low-density amorphous InGaZnO<sub>4</sub> (4.75 g/cm³), O atom (neighbours Ga at 1.88 Å (which has 3 O), Zn at 2.08 Å (4 O), In at 2.18 Å (5 O), In at 2.48 Å (6 O); 2.57 Å from the defect) at an O vacancy holding one H (charge +1; as H on metal; the missing O was bonded to 2 Ga and 1 Zn; nearest metals Ga at 1.7 Å, Ga at 1.9 Å, Zn at 2.3 Å, Ga at 3.6 Å and In at 3.8 Å)
functional: r²SCAN ΔSCF
remark: not checked against measurements; a learned potential made the glass; without the cell's charged background, about 0.2 eV higher per unit of positive charge
core-level O 1s binding-energy shift (relative to its element's mean in the defect-free film): 0.56 eV

SiO<sub>2</sub>(101) (α-cristobalite, OSiMe3: 2.4 nm⁻², OH: 2.4 nm⁻²), O atom (in C5H10O2; bonded to H and C; accepting an H bond from O) of reacted tBuCOOH (turned into C6H13O2 (with CH3 from the slab, on Si)), coverage 0.61 per nm²
functional: r²SCAN ΔSCF on r²SCAN+rVV10 geometries
remark: not checked against measurements; one of several forms of this termination; other products may be lower
core-level O 1s binding-energy shift (relative to O bonded to H and C in gaseous tBuCOOH): -1.87 eV
initial-state part of the O 1s shift (relative to O bonded to H and C in gaseous tBuCOOH): -0.70 eV
final-state (screening) part of the O 1s shift (relative to O bonded to H and C in gaseous tBuCOOH): -1.17 eV